{"formula": "ZnV4Se8", "sg": "F-43m", "case": "temperature: 300", "xc": "Boltzmann equation in r2SCAN", "remark": "without scattering by spins", "Tr(κL)/3 (r2SCAN, T = 300 K) [W/mK]": 8.8, "lattice thermal conductivity along the least conductive direction at 300 K (BTE, r2SCAN) [W/mK]": 8.76, "highest-to-lowest directional ratio of lattice thermal conductivity κl at 300 K obtained by solving the BTE with r2SCAN force constants": 1.00}
{"formula": "Li2SrPbV2O8", "sg": "P-4", "xc": "a fit to the RPA's screening (on r2SCAN's bands)", "inverse screening length [Å⁻¹]": 1.31}